* pair of neutral Ne and Os atoms in vacuum, lowest electronic state found, relative to the separate atoms: scalar-relativistic MP2 (remark: not checked against measurements; lacks spin-orbit coupling, which matters here) potential energy of interaction with the atoms 2.6 Å apart 0.255 eV, potential energy of interaction with the atoms 2.8 Å apart 0.136 eV, potential energy of interaction with the atoms 3 Å apart 0.067 eV
* gaseous WH2F2, name: difluorodihydridotungsten: ωB97M-V//ωB97X-D3(BJ) (remark: a ground state's spin is unsure) W 5d character of the added electron's orbital in the geometry-optimised anion 78 %, F 2p character of the added electron's orbital in the geometry-optimised anion 9 %, H 1s character of the added electron's orbital in the geometry-optimised anion 7 %, residual weight of the relaxed anion's extra-electron orbital after projecting out the occupied free-atom shells 4 %, root-mean-square orbital radius r_rms of the excess electron (relaxed anion) 1.4 angstrom
* HCl* → Cl* + H* on Al/Ir-terminated IrAl(110): harmonic transition-state theory on optB88-vdW//rev-vdW-DF2 (remark: the same calculation in rev-vdW-DF2 missed its lab check on barriers; the saddle is mainly another motion than the bond's breaking) log10(k_1/s⁻¹), forward step, T = 200 °C 11.4, log10(k_1/s⁻¹), forward step, T = 300 °C 11.5, log10(k_1/s⁻¹), forward step, T = 400 °C 11.6, log₁₀(k_−1/s⁻¹), reverse step, per site with θ = 1 for each reacting adsorbate, T = 300 °C 0.5, log10 of the reactive sticking coefficient at 300 °C -0.3
* reaction W((CH3)3CN)2* + O* → W(CH3C(CH2)(CH3)N)((CH3)3CN)* + OH* on W(110): harmonic transition-state theory on r²SCAN+rVV10//rev-vdW-DF2 (remark: the same calculation in rev-vdW-DF2 missed its lab check on barriers) base-10 logarithm of the per-site forward rate constant in s⁻¹ at 200 °C and unit coverages -1.7, base-10 logarithm of the per-site forward rate constant in s⁻¹ at 300 °C and unit coverages 0.6, base-10 logarithm of the per-site forward rate constant in s⁻¹ at 400 °C and unit coverages 2.2
* amorphous MoO3 with 4.1 OH per nm² (a model of molybdenum's native oxide), tetrakis(dimethylamido)molybdenum adsorbed, 1.46 nm² cell: transition-state theory on optB88-vdW//r²SCAN+rVV10 (remark: not checked against measurements; one patch of a glass that a learned potential made) Arrhenius E_des for intact molecular desorption at 250 °C 3.43 eV, log10(k_des/s⁻¹) for molecular desorption at 150 °C -21.1, log10(k_des/s⁻¹) for molecular desorption at 250 °C -13.3, log10(k_des/s⁻¹) for molecular desorption at 350 °C -8.0, log10(k_des/s⁻¹) for molecular desorption at 450 °C -4.2
* glassy In2O3, H atom (of a hydroxyl; nearest O at 0.986 and 1.91 Å; its O has In at 2.23 Å (which has 6 O), In at 2.28 Å (6 O), In at 2.29 Å (6 O)) at interstitial H (charge +1; as a hydroxyl; nearest metals In at 2.9 Å, In at 2.9 Å, In at 2.9 Å, In at 3.1 Å and In at 3.1 Å): HSE06 on r²SCAN geometries (remark: such values missed their lab check, which had only other elements; a learned potential made the glass) quadrupolar coupling C_Q(²H) 0.233 MHz, η (EFG) 0.02
* rutile SnO2 (P42/mnm), Al on Sn's site next to a vacancy of O, charge +1, atom: O with 1 Al at 1.77 Å and 2 Sn at 2.05 Å, 1.8 Å from the defect: PBEsol ΔSCF on r²SCAN geometries (remark: such values missed their lab check) O 1s core-level binding energy shift from the defect-free crystal 0.27 eV
* intermediate in the aqueous cleavage of the Si-O bond of Si(CH3)(OH)2-OSiH3 (a cluster model of a low-k organosilicate) by water (helped by H2PO4⁻), 3 further explicit waters, etchant at 1 mol/L, associative path; at this point: adduct: ωB97M-V/SMD//B3LYP-D4 Wiberg index of the scissile Si–O bond to the leaving group 0.46, IAO charge on the central Si atom 1.77 e, q_IAO(leaving O) -0.99 e
* Ni (Fm-3m), adsorbed atomic O on the (111) surface, unreconstructed, with the A step (close-packed, with a square microfacet), on the vicinal (557) surface with terraces 12.0 Å wide, one O per 7.3 Å of step, with O in the terrace's middle, in an hcp hollow, bonded to 3 Ni of the terrace: RPBE on rescaled PBEsol geometries (remark: not checked against measurements) ΔE vs. lowest-energy terrace site 0.12 eV
* gaseous ZnEt(NEt2)⁻, doublet, anion of: (diethylamido)(ethyl)zinc: ωB97X-D3(BJ) (remark: the ion is at best metastable) Hirshfeld partial charge on zinc 0.07 e, Hirshfeld (stockholder) charge of the coordinated ethyl group -0.47 e, Hirshfeld charge on the NEt2 ligand -0.60 e, spin population (Hirshfeld) of the zinc atom 0.66, Hirshfeld spin on the Et ligand 0.18, NEt2 Hirshfeld spin population 0.17
* t-ZrO2 (P42/nmc), clamped to the polar phase's (111) plane at +3% biaxial strain, in its own lowest orientation: DFT (LDA) (remark: not checked against measurements) smallest pseudocubic lattice constant 5.087 angstrom, intermediate pseudocubic lattice constant 5.088 angstrom, largest of the three pseudocubic cell lengths 5.190 angstrom
* CH3C(C)CH2 adsorbed on Rh(111): rev-vdW-DF2 net atoms-in-molecules (AIM) charge of the adsorbate -0.33 e, adsorbate-induced work function change, one adsorbate per 1.01 nm² -0.56 eV, ω_max of the adsorbate (harmonic) 3015 1/cm
* one Ru atom on a free-standing octahedral (1T) HfS2 monolayer missing one S atom from its upper face, where it lands from above, in a periodic sheet of 47 atoms: HSE06+rVV10 on r²SCAN+rVV10 geometries HOMO energy relative to the vacuum level on the atom's side -6.03 eV, LUMO energy relative to the vacuum level on the atom's side -4.75 eV
* the aqueous cleavage of the Si-N bond of Si(OSiH3)2(NH2)-NHSiH3 (a cluster model of silicon oxynitride) by HF with H3O⁺, 3 further explicit waters, etchant at 1 mol/L, its parts already together, associative path: PBE0-D3(BJ)/SMD//B3LYP-D4 (remark: this method missed its lab check; the change with temperature is unreliable; probably overstates the barrier, as another protonated group would leave first; another path, with a much lower barrier, may be taken instead; ωB97M-V's Si-N barriers are far below those from measured etch rates) per-bond log10 TST rate (rate in s⁻¹) for 1 M preassociated etchant at T = 80 °C 8.3
* gas-phase dissociative ionization e⁻ + Ni(acac)2 → Ni(acac)⁺ + acac + 2 e⁻, acac: acetylacetonato: r²SCAN-D4//ωB97X-D3(BJ) (remark: not checked against measurements; a ground state's spin is unsure) 0 K thermochemical limit for the reaction 11.21 eV
* Al-substituted polar orthorhombic Hf0.5Zr0.5O2 with Al on 6.25% of cation sites, having compensating vacancies on 1.56% and uncompensated vacancies on 1.56% of its O sites, stress-free, one quasi-random Hf15Zr15Al2O62 cell: r²SCAN+rVV10 Z*(Al), mean 3.37 e, Z*(Hf), mean 5.17 e, Z*(Zr), mean 5.19 e, Z*(O), mean -2.62 e